Calculated properties

Q: What does r²SCAN+rVV10 give for the neutral Pd_S defect in PdV₂S₂Se₄ (space group C2/m, No. 12) (27-atom supercell)?
A: The density of states N(E) averaged over approximately EF ± 0.4 eV is 0.296 states/eV per atom.

Q: What does HSE06 give for TiTaCo3Cu (space group R3m)?
A: The density of states N(E) averaged over approximately EF ± 0.4 eV is 0.621 states/eV per atom.

Q: What does PBEsol give for MgY₂Te₄ (space group C2/m, No. 12)?
A: The aggregate shear-wave velocity VS is 1.955 km/s and the Debye temperature from elastic constants is 205.8 K.

Q: What does r²SCAN give for ScZrIrAg (space group F-43m)?
A: The lattice parameter a is 6.657 Å.

Q: What does PBEsol give for the neutral Va_O defect (site 3 of 3) in Sc₅NO₅ (space group C2/m, No. 12) (33-atom supercell, referenced to the pure elements)?
A: The E_form is 6.67 eV.

Q: What does r²SCAN+D4 give for KZnB₃O₆ (space group P-1, No. 2)?
A: The calculated widest band gap in the vicinity of the Fermi level is 5.207 eV and the calculated HOMO-LUMO gap is 5.207 eV.

Q: What does r²SCAN+rVV10+SOC give for the neutral Hᵢ defect in ScCu₉In₂ (space group C2/m, No. 12) (36-atom supercell)?
A: The density of states N(E) averaged over approximately EF ± 0.4 eV is 0.426 states/eV per atom.

Q: What does HSE06 give for PbZrO₃ (space group P2₁/c, No. 14)?
A: The calculated band gap is 3.97 eV.

Q: What does PBEsol give for Fe substituting for Ni in CoNiAl6 (space group P-6m2) (1 in 4)?
A: The energy of substitution is -0.64 eV.

Task: estimate the r²SCAN result for moganite (SiO₂).
Answer: lattice parameter a 13.79 Å, lattice constant b 4.867 Å and c 8.714 Å

Task: estimate the optB88-vdW result for the (110) surface plane of NbNi (space group P4/mmm, No. 123) (slab thickness = 3.8 Å).
Answer: density of states N(E) averaged over approximately EF ± 0.2 eV 1.118 states/eV per atom

Task: estimate the HSE06 result for RuCo₃Cu₄Au (space group Imm2, No. 44).
Answer: calculated band gap 0.00 eV